Calculated properties

Cd2SnMgO4 (P4mm) by DFT-PBE => theoretical Eg^dir 0.956 eV
Ti5C2N3 (I4/mmm) by PET-OMat-S (machine-learned potential) (remark: without LO-TO splitting) => highest-frequency Γ mode without LO–TO splitting 621 cm-1
RbDyPdO3 (Imm2) by DFT-PBEsol (remark: doubtful: the gap is so narrow that the bands may be crossed or inverted) => theoretical electronic band gap 0.08 eV
ordered Hf₀.₂₅Zr₀.₅Ti₀.₂₅O₂ (Cmm2, No. 35), +2.4% biaxial strain in the (001) plane, other dimensions held by DFT-PBEsol => theoretical Eg^dir 2.491 eV
Ni₃Cu₃Sn₂ (Amm2, No. 38), -1.5% biaxial strain in the (001) plane by optB88-vdW => theoretical electronic band gap 0.00 eV
Fe₄CoMnNi₂ (P4/mmm, No. 123) by MACE-MPA-0 (machine-learned potential) => lowest zone-centre optic mode frequency (negative when imaginary) -47.44 cm-1
InBSb₂ (P3m1, No. 156), +1.6% biaxial strain in the (11-20) plane by PBE+D3(BJ) => electronic DOS in a window of about ±0.2 eV centered on the Fermi energy 0.271 states/eV per atom, mean carrier speed at the Fermi energy 4.931 10⁵ m/s
titanium(III) oxyfluoride (R-3m, No. 166), +0.5% biaxial strain in the (0001) plane by DFT-PBEsol => total magnetic moment per atom 0.33 Bohr magnetons per atom
ordered Ge₀.₅Sn₀.₅FI, two-dimensional (2D) nanosheet by LDA (VWN) => theoretical electronic band gap 1.34 eV
ordered Hf₀.₂₅Zr₀.₇₅O₂ (Amm2, No. 38), +3% biaxial strain in the (001) plane, other dimensions held by DFT-PBEsol => theoretical Eg^dir 3.658 eV
TaAsO (P2₁/c, No. 14) by TPSS (remark: doubtful: it includes the strain energy of another functional's geometry) => formation energy -1.23 eV atom⁻¹
SnGeSi4 (C2221) by PET-MAD-S 1.6 (machine-learned potential) => average volume per atom 22.8 Å³ per atom
Zn₂PdAl (F-43m, No. 216) by revPBE => average volume per atom 15.0 Å³ per atom
gallium iron oxide (R32, No. 155) by AM05 => maximum local spin moment 3.693 μB; vs experimental value: FeGaO3 (Pc2_1n, Pna21): ordered moment = 3.9 μB (for Fe, Fe1 site)
Ag₂Co₇Sn₃ (P3m1, No. 156) by DFT-PBEsol => lattice parameter a 4.208 Å, unit-cell parameter c 10.84 Å, ρ_calc 9.835 g/cc, average nearest-neighbor distance ⟨dNN⟩ 2.504 Å
Li₁₀Ca₃Fe₂ (P6₃/mmc, No. 194) by DFT-PBE => total magnetic moment per atom 0.34 Bohr magnetons per atom
manganous pyrophosphate (P2₁/c, No. 14) by DFT-PBEsol (remark: not the ground state) => total magnetic moment per atom 0.91 Bohr magnetons per atom
ordered Hf₀.₅Ti₀.₅B (P2₁/m, No. 11) by DFT (LDA) => electronic DOS in a window of about ±0.2 eV centered on the Fermi energy 0.517 states/eV per atom, isotropic shear modulus μ (Hill approximation) 185.4 GPa, Hill-averaged Young's modulus 435.3 GPa, Voigt-Reuss-Hill Poisson ratio ν_VRH 0.174, longitudinal sound speed in the polycrystalline material 7.194 km/s, speed of sound (shear waves, polycrystal) 4.520 km/s
Ta2NbN3 (Pmm2), +1% uniaxial strain along [010] by DFT-PBE => electronic DOS in a window of about ±0.4 eV centered on the Fermi energy 0.115 states/eV per atom
ordered In₀.₅Ga₀.₅N (P-4m2, No. 115) by DFT-PBEsol => lowest zone-centre optic mode frequency (negative when imaginary) 146.0 cm-1
Pb₂GaSbO₆ (P4/mmm, No. 123), +2% biaxial strain in the (100) plane by DFT-PBEsol => theoretical electronic band gap 0.45 eV
Ga₃N₂As (P3m1, No. 156) by WC => electronic DOS in a window of about ±0.2 eV centered on the Fermi energy 0.129 states/eV per atom
InGa₂Al₃P₆ (P31m, No. 157) by MACE-MPA-0 (machine-learned potential) => lowest zone-centre optic mode frequency (negative when imaginary) 89.29 cm-1
Ho₅Co₂₁B₄ (P6/mmm, No. 191) by DFT-PBE => lattice parameter a 4.971 Å, unit-cell parameter c 17.59 Å